Computed values

1. triclinic NbSe2I2 (P-1, no. 2): HSE06+D3 calculated minimum direct band gap 1.74 eV, calculated density 5.99 g/cm^3, energy relative to the most stable decomposition products -42 meV per atom
2. hexagonal BiLi3S4 (P6_3/mmc, no. 194): HSE06 calculated Eg 1.86 eV
3. orthorhombic AlAgSeS (I2_12_12_1, no. 24), (1 0 1) surface plane: r2SCAN+rVV10 ionization potential (semilocal DFT) 6.10 eV, semilocal electron affinity χ = E_vac − EC 4.01 eV
4. monoclinic RhSbF8 (C2/m, no. 12): r2SCAN+rVV10 calculated Eg 0.69 eV
5. CdI2-type MgBr2 (P-3m1, no. 164): DD-RSH-CAM with spin-orbit coupling calculated Eg 7.06 eV; vs experiment: band gap = 8.2 eV
6. monoclinic Cd2AsCl2 (P2_1/c, no. 14): r2SCAN calculated minimum direct band gap 1.62 eV
7. tetragonal Li4K2O3 (I4/mmm, no. 139): r2SCAN+rVV10 calculated density 2.54 g/cm^3, energy relative to the most stable decomposition products 28 meV per atom, energy of cohesion 3.59 eV atom⁻¹
8. tetragonal VO5P (P4/n, no. 85): r2SCAN+rVV10 calculated Eg 1.84 eV
9. ReIr2 (I4/mmm): PBE calculated density 21.62 g/cm^3, energy relative to the most stable decomposition products -12 meV per atom, energy of cohesion 7.67 eV atom⁻¹, total DOS at the Fermi energy 0.79 per eV per atom
10. tetragonal Ir12Lu11Sr (P4/mmm, no. 123), (0 0 1) surface plane: r2SCAN vacuum work function 1.83 eV
11. tetragonal Be3Te2Br2 (I-42d, no. 122): r2SCAN+rVV10 formation energy -0.73 eV atom⁻¹
12. triclinic PbGeS2 (P1, no. 1): r2SCAN+rVV10 calculated density 5.92 g/cm^3, energy of cohesion 3.80 eV atom⁻¹
13. trigonal CuF (P3_121, no. 152): r2SCAN cell volume per atom 12.2 A^3/atom
14. orthorhombic IrHfSi (Pnma, no. 62), (2 1 0) surface plane: r2SCAN surface energy σ 2.20 J/m2
15. LaThIr2 (Pmmn): PBE cell volume per atom 23.9 A^3/atom
16. Tl2SnO3 (Cmcm): r2SCAN K0 24 GPa